First-principles data

harmonic transition-state theory on rev-vdW-DF2 run on CH3CHCH3* → CH3CCH3* + H* on the Al-terminated Ni2Al3(10-11) surface (remark: this method missed its lab check on barriers) finished: log10 k_fwd (s⁻¹) at 200 °C = 0.2, log10 k_fwd (s⁻¹) at 300 °C = 2.6, log10 k_fwd (s⁻¹) at 400 °C = 4.2, log10 of the site-normalized backward rate constant in s⁻¹ at unit coverages, 300 °C = 3.1
r2SCAN meta-GGA run on amorphous InGaO_x (In/Ga = 1/5), Ga atom (bonded to 4 O; 1.93 Å from the defect) at an O vacancy (charge 0; the missing O was bonded to 3 Ga; nearest metals Ga at 1.5 Å, Ga at 1.7 Å, Ga at 1.9 Å, Ga at 3.6 Å and Ga at 3.6 Å) (remark: not checked against measurements; a learned potential made the glass; with the core hole its sign may differ) finished: initial-state gallium 1s core-electron binding energy minus its mean value in the film without defects = 0.24 eV, Ga 1s BE shift (initial state only, same atom, defective minus pristine) = 0.22 eV
HSE06 on r²SCAN geometries run on a-InGaZnO4 at a low density of 4.75 g/cm³, Ga atom (bonded to 4 O; 1.68 Å from the defect) at an O vacancy (charge +2; the missing O was bonded to 2 Ga and 2 Zn; nearest metals Ga at 1.7 Å, Zn at 2.1 Å, Ga at 2.5 Å, Zn at 2.7 Å and Ga at 3.1 Å) (remark: such values missed their lab check; a learned potential made the glass; includes a lasting rearrangement of the glass) finished: ⁷¹Ga C_Q = 16.6 MHz
B3LYP-D4/C-PCM run on second transition structure along the aqueous reaction pathway for F⁻-mediated Ti–O scission in TiO2 modeled as a Ti(OH)3-OTi(OH)3 cluster, 4 further explicit waters, etchant at 1 mol/L, a path on which the metal first binds the new group; at this point: Ti-O breaks finished: Ti–O(leaving group) distance = 2.765 Å, magnitude of the unstable-mode frequency = 60 cm⁻¹
r2SCAN meta-GGA run on amorphous In-Ga-Zn oxide (In:Ga:Zn = 1:1:2), O atom (bonded to 1 Ga and 3 Zn; 2.92 Å from the defect) at an O vacancy holding one H (charge +1; as H on metal; the missing O was bonded to 2 Ga and 1 Zn; nearest metals Ga at 1.8 Å, Zn at 2.2 Å, Ga at 2.9 Å, Zn at 3.1 Å and Zn at 3.2 Å) (remark: not checked against measurements; a learned potential made the glass; includes a lasting rearrangement of the glass; without the cell's charged background, about 0.2 eV higher per unit of positive charge; with the core hole its sign may differ) finished: initial-state oxygen 1s core-electron binding energy minus its mean value in the film without defects = 0.32 eV, O 1s BE shift (initial state only, same atom, defective minus pristine) = 0.17 eV
r²SCAN+rVV10 run on MeCpPtMe3 + clean W(110) adsorption system, 0.88 intact molecules per nm² (remark: this method missed its lab check; partly dissociated, with a bond stretched by over 18%; at best metastable, as a reacted form is lower in r2SCAN+rVV10) finished: E_ads (negative for stable adsorption) = -4.65 eV
HSE06 on r²SCAN geometries run on amorphous In-Zn oxide (In:Zn = 2:1), O atom (bonded to 4 In; 2.90 Å from the defect) at an O vacancy holding two H (charge 0; as two H on metals; the missing O was bonded to 4 In; nearest metals In at 1.9 Å, In at 2.1 Å, In at 2.4 Å, In at 2.6 Å and In at 3.4 Å) (remark: such values missed their lab check; a learned potential made the glass) finished: ¹⁷O quadrupolar coupling constant C_Q = -2.92 MHz
BEEF-vdW on rev-vdW-DF2 geometries run on pristine GaN(10-10), ordered monolayer of C6H6O (R-OH → RO* + H*, R = phenyl, H* on a surface anion), 2.43 molecules/nm², 2 per cell (remark: this kind of calculation missed its lab check; such changes were mostly too negative) finished: coating-induced work function change Δφ from the vacuum level shift under flat-band conditions = -0.77 eV